Computed values

Calculations on Mg substituting for Al (MgAl) in alpha-CaAlF5 with HSE06 (remark: further charges may be stable) yield a transition level above valence band (0/-1) of 1.54 eV and a transition level below conduction band (0/-1) of 8.09 eV. With r2SCAN, we obtain for a (01-1) slab of IrP3O9 (P-1) (outermost layer O, subsurface P, from the bulk band edges) an ionization energy of 7.94 eV. With HSE06, we obtain for Al substituting for Zn (AlZn) in ordered Cd0.5Zn0.5S (Pna2_1) a transition level above valence band (+1/0) of 2.65 eV and a transition level below conduction band (+1/0) of 0.03 eV. With r2SCAN with HSE06 band edges, we obtain for a N interstitial (N_{i}) in GaAl2N3 (Cm) (remark: further charges may be stable) a unpaired electrons (charge +3) of 0.00, a unpaired electrons (charge +2) of 1, a unpaired electrons (charge +1) of 2, a unpaired electrons (charge 0) of 1 and a unpaired electrons (charge -1) of 0.00. With r2SCAN+rVV10, we obtain for a (110) slab of Cs3CdCl5 (I4/mcm) (outermost layer half a plane of Cs2Cl2, subsurface CsCl2, from the bulk band edges) an electron affinity of 2.13 eV. Calculations on a (100) slab of pyrite-type ZnSe2 (outermost layer Se, subsurface Zn, from the bulk band edges) with r2SCAN yield an electron affinity of 3.91 eV. With r2SCAN with HSE06 band edges, we obtain for Zr substituting for Er (ZrEr) in ErCuS2 (Pnma) (in the growth environment that most promotes this defect) (remark: further charges may be stable) a formation energy with Fermi level at valence band top (charge +1) of -0.86 eV, a formation energy with Fermi level at valence band top (charge 0) of 0.95 eV, a formation energy with Fermi level at valence band top (charge -1) of 3.62 eV, a formation energy with Fermi level at valence band top (charge -2) of 6.43 eV and a formation energy with Fermi level at valence band top (charge -3) of 9.57 eV. Calculations on a (11-20) slab of Sc3ZnAl3Ge2 (P-62m) (outermost layer half a plane of Al, subsurface ZnGe2) with r2SCAN yield a work function of 4.34 eV. With HSE06, we obtain for the (100) surface of MgMo2O4 (Fd-3m) (ending in half a plane of Mo2O4 over Mg, from the bulk band edges) an ionization energy of 5.68 eV. Calculations on a Mg–vacancy defect pair (MgB–VB) in cubic BN with PBE0 (remark: Mg_B–v_B(+1) can rearrange into a lower defect; the host may rearrange around Mg_B–v_B(+1); Mg_B–v_B can rearrange into a lower defect) yield a binding energy (positive if they attract) (Mg_B(0) + v_B(+1) → Mg_B–v_B(+1)) of 1.16 eV. Calculations on an Ag vacancy (VAg) in AgCuZnSnTe4 (I-4) with r2SCAN+rVV10 with HSE06 band edges yield a transition level above valence band (0/-1) of 0.06 eV and a transition level below conduction band (0/-1) of 0.38 eV. With HSE06, we obtain for Br substituting for S (BrS) in PtP2S6 (C2) (multiplicity 4, Wyckoff letter c, fractional position 0.24, -0.0, 0.76) a transition level above valence band (+1/0) of 0.86 eV, a transition level below conduction band (+1/0) of 1.05 eV, a transition level above valence band (0/-1) of 1.79 eV and a transition level below conduction band (0/-1) of 0.12 eV.